r2SCAN+D3(BJ) predicts that GaBN$_2$ (No. 187) (at 3 GPa) has an electron effective mass m* of 0.48 mₑ.

GAM predicts that C$_6$Cl$_4$O$_2$ (No. 14) (+0.75% biaxial strain in the (001) plane) (remark: doubtful) has an electron effective mass m* of 5.21 mₑ.

WC predicts that tetragonal scheelite BiVO$_4$ (+1.6% biaxial strain in the (001) plane, other dimensions held) has an electron effective mass m* of 1.09 mₑ.

HSE predicts that AgAlGeS$_4$ (No. 82) (-2% uniaxial strain along [001]) (remark: doubtful) has an electron effective mass m* of 0.88 mₑ.

PBEsol+D3(BJ) gives C$_4$H$_{12}$CuN$_2$O$_4$ (No. 14) (at 1 GPa) an electron effective mass m* of 4.21 mₑ.

GGA-PBEsol predicts that CdGa2SiO6 (R3) has an electron effective mass m* of 0.24 mₑ.

DFT-LDA gives MgCdZn$_2$O$_4$ (No. 160) (+1% biaxial strain in the (11-20) plane) an electron effective mass m* of 0.15 mₑ.

mBEEF gives RaAg$_2$SiTe$_4$ (No. 23) an electron effective mass m* of 0.37 mₑ.

r2SCAN+rVV10 predicts that ZnSnSSe (No. 186) has an electron effective mass m* of 0.43 mₑ.

r²SCAN predicts that Ba2MgHgO4 (P2/m) has an electron effective mass m* of 1.11 mₑ.

HSE06+D3(BJ) gives C3H6N8 (P-1) (at 0.5 GPa) an electron effective mass m* of 3.77 mₑ.

HSE06+D3 predicts that C$_{13}$H$_{16}$Ru (No. 19) (at 8 GPa) has an electron effective mass m* of 3.71 mₑ.

HLE17 predicts that MgHgZn$_2$S$_4$ (No. 121) has an electron effective mass m* of 0.27 mₑ.

r²SCAN gives Zn$_2$SnSiP$_4$ (No. 82) an electron effective mass m* of 0.40 mₑ.

GGA-PBEsol gives InB$_3$N$_4$ (No. 38) (+1.5% biaxial strain in the (010) plane, other dimensions held) (remark: doubtful: two programs disagree under PBEsol) an electron effective mass m* of 0.87 mₑ.

GGA-PBEsol gives Ba$_2$ZrPdO$_6$ (No. 225) (remark: doubtful) an electron effective mass m* of 0.38 mₑ.

r2SCAN+D3(BJ) predicts that Zn$_5$HgSiO$_8$ (No. 71) has an electron effective mass m* of 0.23 mₑ.

rev-vdW-DF2 gives GaSbSe (No. 8) an electron effective mass m* of 0.19 mₑ.

r²SCAN predicts that Be$_2$Zn$_5$S$_5$Se$_2$ (No. 160) has an electron effective mass m* of 0.21 mₑ.

vdW-DF gives CaPAsO6 (P312) an electron effective mass m* of 0.60 mₑ.

GGA-PBEsol gives KRhSe$_2$ (No. 166) an electron effective mass m* of 0.28 mₑ.

r²SCAN gives Li$_4$Ba$_2$SrCaP$_4$ (No. 12) (+1.5% uniaxial strain along [100]) (remark: doubtful) an electron effective mass m* of 0.53 mₑ.

DFT-LDA gives C$_4$H$_4$N$_6$Te$_5$ (No. 14) an electron effective mass m* of 1.39 mₑ.

rVV10 gives Sn$_2$NiF$_6$ (No. 147) (spins ferromagnetic) an electron effective mass m* of 2.62 mₑ.

HSE predicts that NiTa$_2$Cl$_{12}$ (No. 2) (-3.6% uniaxial strain along [100]) (remark: doubtful) has an electron effective mass m* of 2.96 mₑ.

r²SCAN gives Y3Lu3Ta2O14 (C2) an electron effective mass m* of 1.21 mₑ.

r2SCAN+D3(BJ) gives C$_{20}$H$_{17}$ClN$_2$O$_4$ (No. 1) (remark: doubtful) an electron effective mass m* of 5.69 mₑ.

PBEsol+U predicts that Ba$_2$TiSnO$_6$ (No. 123) has an electron effective mass m* of 0.40 mₑ.

r²SCAN gives palmierite-type Ba3Nb2O8 (R-3m) (-1% biaxial strain in the (0001) plane) an electron effective mass m* of 0.45 mₑ.

LAK predicts that SnPtS$_4$ (No. 115) has an electron effective mass m* of 0.63 mₑ.

r²SCAN predicts that Rb2CdGeSe4 (I-4) (+1.5% shear strain between [100] and [001]) has an electron effective mass m* of 0.33 mₑ.

GGA-PBEsol gives Mg$_2$Zn$_3$S$_2$Te$_3$ (No. 160) (-3% uniaxial strain along [1-100], other dimensions held) an electron effective mass m* of 0.18 mₑ.